Computed values

Ba3Ge2Si2 (Immm), +2.25% biaxial strain in the (001) plane
functional: r2SCAN
remark: doubtful
strain energy: 7.840 meV atom⁻¹

HgMg2S2Te (P3m1), +1% uniaxial strain parallel to [0001]
functional: vdW-DF3-opt1
strain energy: 0.409 meV atom⁻¹
σ_uniaxial (tensile > 0): 0.565 GPa

In2Ga3P4Sb (Cm), -1.2% uniaxial strain along [010]
functional: PET-OMat-S (machine-learned potential)
strain energy: 1.056 meV atom⁻¹
σ_uniaxial (tensile > 0): -1.139 GPa

A15 V3Ir (Pm-3n), +3% shear, axes [110] and [001]
functional: PET-MAD-S 1.6 (machine-learned potential)
strain energy: 4.447 meV atom⁻¹
shear stress τ: 3.549 GPa

zincblende InSb (F-43m), -0.8% (110) biaxial strain
functional: PET-MAD-S 1.6 (machine-learned potential)
strain energy: 1.117 meV atom⁻¹
average of the two in-plane principal stresses (tension taken as positive): -0.671 GPa

Pb6Cd4Se4TeS5 (Pm), -4.5% uniaxial strain along [100]
functional: PBEsol
strain energy: 9.857 meV atom⁻¹
σ_uniaxial (tensile > 0): -2.707 GPa

cubic antiperovskite Ba3SnO, +1.2% (110) biaxial strain
functional: mBEEF
strain energy: 1.867 meV atom⁻¹
average of the two in-plane principal stresses (tension taken as positive): 0.946 GPa

Ta2Co (I4/mcm), -0.8% uniaxial strain along [001]
functional: EAM (force field)
strain energy: 0.392 meV atom⁻¹
σ_uniaxial (tensile > 0): -0.988 GPa

BiNS2F6 (Cmmm), +0.75% shear, axes [100] and [010]
functional: SevenNet-0+D3(BJ) (machine-learned potential)
remark: doubtful: it relaxed to a cell whose proportions differ from the given one's by over 8%
strain energy: -0.300 meV atom⁻¹
shear stress τ: -0.896 GPa

Ag2ZnSiSSe3 (Cm), -2.4% biaxial strain in the (001) plane
functional: PBEsol
strain energy: 4.048 meV atom⁻¹
average of the two in-plane principal stresses (tension taken as positive): -0.568 GPa

C4H9NO2Se (P-1), +0.5% uniaxial strain parallel to [010]
functional: rVV10
strain energy: -0.030 meV atom⁻¹
σ_uniaxial (tensile > 0): 0.212 GPa

W2S2SeTe (P3m1), -3% equibiaxial strain in (0001), other strain components zero
functional: r2SCAN+D3(BJ)
strain energy: 31.44 meV atom⁻¹
average of the two in-plane principal stresses (tension taken as positive): -8.769 GPa